[DFT (r2SCAN)] Zr₄AlSi [No. 97]: bulk modulus = 117 GPa
[HSE06+D3] InAsSe₃ [No. 36]: calculated least direct gap = 1.67 eV, calculated band gap with spin-orbit coupling = 1.04 eV, density = 6.08 g/cm³, energy above competing phases = -12 meV/atom
[DFT (r2SCAN)] SrTi₂As₂O [No. 123]: density = 5.05 g/cm³, energy above competing phases = 33 meV/atom, cohesive energy = 5.05 eV/atom, states at Fermi level = 0.33 per eV per atom
[r2SCAN+rVV10] pyrite-type IrO₂: density = 12.88 g/cm³, energy above competing phases = 63 meV/atom, cohesive energy = 5.36 eV/atom, states at Fermi level = 0.52 per eV per atom; vs observed: IrO2 (P42/mnm): density = 11.7 g/cm³; IrO2 (tetragonal, P42/mnm): cohesive energy = 4.6736 eV per atom (0 K)
[r2SCAN+rVV10] OsSbS [P21/c], (010) surface: ionization energy = 5.00 eV
[r2SCAN+rVV10] Mg₃MnTe₄ [No. 121]: volume = 32.8 Å³/atom
[DFT (r2SCAN)] Ba5Sb2O2 [C2/m]: calculated band gap = 1.34 eV
[DFT (r2SCAN)] ordered AlSb₀.₅P₀.₅ [No. 115]: energy of formation = -0.43 eV/atom
[DFT (PBEsol)] LaNi₃Cu₂ (10-10) [No. 191], treated as non-magnetic: surface energy = 1.80 J/m2
[r2SCAN+rVV10] K2Cu2Te5 [Cmcm]: elongation of the equilibrium shape = 1.14, flatness of the equilibrium shape = 1.07, share of the equilibrium shape on its main form of face = 30 %, mean surface energy of the equilibrium shape = 0.39 J/m², formation energy of a 5 nm particle = -0.419 eV per atom, sphericity of the equilibrium shape = 0.96
[HSE06 with spin-orbit coupling] PtBiSb [No. 198]: narrowing of HSE06's band gap by spin-orbit coupling = 0.00 eV
[r2SCAN+rVV10] CoAl₅ [No. 140]: shear modulus = 57 GPa, Young's modulus = 146 GPa